HISS gives a tetragonal Ca4YSe5(110) slab (I4/mmm) (11.6 Å film) a work function of 2.1 eV. r²SCAN gives a neutral Zr vacancy defect in tetragonal Zr2Sn (I4/mcm) (24-atom cell) a mean outward shift of the defect site's first shell of neighbours of -0.481 Å and a largest shift of a host atom of 1.405 Å.